Simulation summary

When the vacancy-Ga pair (V<sub>O</sub>–Ga<sub>Hf</sub>) in ordered Hf<sub>0.5</sub>Zr<sub>0.5</sub>O<sub>2</sub> (No. 7) (on the O site with 2 Hf + 1 Zr neighbours at a mean 2.11 Å, net spin 1 μB at charge 0 and 0 μB at charge -1) is calculated with DFT-r2SCAN (remark: one charge is never the lowest (negative U); this method missed its lab check), the ε(-/0) − E<sub>v</sub> is 2.56 eV and the E<sub>c</sub> − ε(-/0) is 1.90 eV. We ran DFT-HSE06 on the C-C pair (C<sub>i</sub>–C<sub>i</sub>) in 4H-silicon carbide (net spin 0 μB at charge +2 and 1 μB at charge +1) and found that its ε(+/2+) − E<sub>v</sub> is 0.33 eV and its E<sub>c</sub> − ε(+/2+) is 2.81 eV.